{"compound": "TiB2", "space_group": "P6/mmm", "system": "Ga migration by the vacancy mechanism, on Ti's site, paired with a vacancy of Ti", "method": "r2SCAN meta-GGA", "Bader charge on Ga at the saddle point [e]": 0.79, "magnetic moment of Ga at the transition state [μB]": 0, "relaxation volume ΔV_rel at the transition state [Å3]": 5.9, "nearest gallium-boron distance at the transition state [Å]": 2.21, "nearest gallium-titanium distance at the transition state [Å]": 2.53}
{"compound": "clean GaN(10-10)", "system": "surface Ga atom (bonded to 4 N, and to Ga of the adsorbate; 1.1 Å below the adsorbate-free surface's top heavy atom) beside reacted GaMe3 (split into CH3Ga (on Ga and N) and 2 × CH3 (on Ga)), at a coverage of 1.01/nm²", "method": "r2SCAN on r2SCAN+rVV10 geometries", "remark": "other products may be lower", "Bader effective charge of gallium in the ground state [e]": 1.58, "QTAIM charge of Ga in the presence of the core hole, including the hole's charge [e]": 1.90}
{"compound": "amorphous Ru70Ta30 with one Ru atom replaced by Ga", "system": "site average", "method": "r2SCAN meta-GGA", "remark": "a learned potential made the glass", "net Bader charge of Ga [e]": 0.10, "volume of the Bader basin of Ga [Å3]": 12.4, "local moment on the Ga atom [μB]": 0, "shortest interatomic distance from Ga [Å]": 2.50}
{"compound": "germanium", "system": "C–Ga complex (C_Ge–Ga_Ge), at the measured lattice, charge -1, atom: Ga with 1 C at 2.09 Å and 3 Ge at 2.49 Å, part of the defect", "method": "r2SCAN meta-GGA", "ground-state partial charge on gallium from Bader analysis [e]": 0.62}
{"compound": "magnesium oxide", "system": "Ga–Sc complex (Ga_Mg–Sc_Mg), charge 0, atom: Ga with 6 O at 2.13 to 2.47 Å, part of the defect", "method": "r2SCAN meta-GGA", "ground-state partial charge on gallium from Bader analysis [e]": 0.80}
{"compound": "titanium monosilicide", "space_group": "No. 62", "system": "vacancy-assisted Ga migration, substituting for Si, with an Si vacancy partner, cell setting b < c < a", "method": "r2SCAN meta-GGA", "Q_Bader(Ga), lowest-energy state [e]": -0.99, "magnetic moment of Ga in the lowest-energy state [μB]": 0, "ground-state relaxation volume [Å3]": -0.4, "nearest gallium-silicon separation in the lowest-energy state [Å]": 2.43, "nearest gallium-titanium separation in the lowest-energy state [Å]": 2.59}
{"compound": "CuAu-I ordered GaInAs2", "space_group": "No. 115", "system": "Ag-for-Ga substitution (Ag_Ga), In and Ga in alternate (001) planes (the real alloy is mostly random), charge -2, atom: Ga with 4 As at 2.41 to 2.50 Å, 4.2 Å from the defect", "method": "r2SCAN meta-GGA", "ground-state partial charge on gallium from Bader analysis [e]": 0.67, "change in Ga Bader charge relative to the perfect crystal [e]": -0.01}
{"compound": "beta-gallium oxide", "system": "N–S complex (N_O–S_O), defect charge -1, O sites with CN = 4 (host O–Ga 1.87–2.07 Å) and CN = 3 (host O–Ga 1.84–1.94 Å)", "method": "r2SCAN meta-GGA", "mean Bader charge on the 2 Ga atoms in the higher-valued of 2 groups at 3.3 Å from the defect centre [e]": 1.91, "2-atom average of the O net atomic charge (Bader) at 3.8 Å from the defect center [e]": -1.31, "2-atom average of the O net atomic charge (Bader) at 3.9 Å from the defect center [e]": -1.30}